{"formula": "CsCl-type cobalt monoaluminide(110) surface", "xc": "PET-MAD, on structures that it relaxed and DFT didn't", "remark": "on (110), next to Co", "dissociative adsorption barrier of gas-phase CH4 (MLIP, on MLIP-relaxed structures) [eV]": 0.749, "activation energy for CH4* dissociation (ML potential energies and geometries) [eV]": 0.80, "transition-state energy for CH4 dissociation (MLIP energies and geometries) [eV]": 0.75}